At the r²SCAN level, ScCuSn(10-13) (P63mc) shows an E_surf of 1.4 J/m². According to r²SCAN+rVV10, the (102) surface of ZrP2 (Pnma) has an E_surf of 1.6 J/m². According to r²SCAN+rVV10, BaLa3Te4(100) (Pm-3m) has an E_surf of 0.5 J/m². According to r²SCAN+rVV10, the (210) surface of rock-salt PbTe (Fm-3m) has an E_surf of 0.4 J/m². According to r²SCAN+rVV10, Lu3InSe6(0001) (R-3) has an E_surf of 0.2 J/m². According to r²SCAN+rVV10, BaIrP(210) (P213) has an E_surf of 1.2 J/m². According to r²SCAN+rVV10, LaMg2Pd(010) (Cmcm) has an E_surf of 1.1 J/m². According to r²SCAN, CaCl2-type platinum dioxide(210) (remark: may be polar) has an E_surf of 1.8 J/m². At the r²SCAN+rVV10 level, Mo3B2S9(0001) (P-62m) shows an E_surf of 0.2 J/m². According to r²SCAN, PdAl12(010) (Cmmm) has an E_surf of 1.1 J/m². According to r²SCAN+rVV10, Ba3ScTe5(10-11) (P63/mcm) has an E_surf of 0.6 J/m². According to PBE, BaAu(11-20) (P-6m2) has an E_surf of 0.4 J/m².